First-principles data

r2SCAN predicts that Ga$_{4}$Ge$_{3}$PdSr$_{2}$ (P$\bar{4}$m2, No. 115) has a reflectance at 450 nm of 56 %, a reflectance at 550 nm of 59 %, a reflectance at 633 nm of 59 % and a reflectance at 650 nm of 58 %.

r2SCAN predicts that C$_{6}$TaTi$_{5}$ (C2/m, No. 12) has an absorption cross section per unit volume of a small sphere in water from 400 to 700 nm of 9.7 μm²/μm³ and an absorption cross section per unit volume of a small sphere in water from 700 to 1350 nm of 6.8 μm²/μm³.

r2SCAN+rVV10 predicts that BrLa$_{4}$N$_{2}$ (R$\bar{3}$m, No. 166) has a d$_{NN}$(La–N) of 2.53 Å and a d$_{NN}$(La–Br) of 3.23 Å.

r2SCAN predicts that MgSe2 (Pnnm) has a B/G ratio of 1.93, a P-wave velocity V$_{P}$ of 4.56 km s⁻¹, a shear sound velocity of 2.52 km s⁻¹, an average speed of sound of 2.81 km s⁻¹, a Debye temperature T$_{D}$ of 293 K and a minimum phonon thermal conductivity of 0.66 W/(m·K).